Computed values

Q: What does r2SCAN+rVV10 give for the clean GaN(10-10) surface with an adsorbed Mo_3 cluster (most stable isomer not lying flat on the surface)?
A: The minimum Mo-Mo interatomic distance in the cluster is 2.17 Å, the closest contact with a surface N atom is 2.18 Å, the overall charge state of the cluster from Bader charge analysis is 0.99 e, the net Hirshfeld spin moment of the cluster is 0.1 μB and the binding energy of the cluster to the surface, relative to the free cluster in the same frozen geometry (positive if bound) is 5.85 eV.

Task: estimate the GGA-PBEsol result for a 5-atom Mo cluster on bare tetragonal W2N(001), of the β-Mo2N type (lowest flat-lying form) (remark: the surface is metastable, as it has a lower form).
Answer: minimum Mo-Mo interatomic distance in the cluster 2.43 Å, closest contact with a surface N atom 2.01 Å, overall charge state of the cluster from Bader charge analysis 0.31 e, net Hirshfeld spin moment of the cluster 0.0 μB and binding energy of the cluster to the surface, relative to the free cluster in the same frozen geometry (positive if bound) 18.44 eV